Formula, Symmetry, Method, Lowest optical phonon at the zone centre (negative if imaginary) [cm⁻¹], Mean electronic relative permittivity, Long-wavelength refractive index (mean over directions), Birefringence (extraordinary less ordinary index)
Li2AlInSe4, I-4, PBEsol, 63.88, 5.607, 2.368, 0.072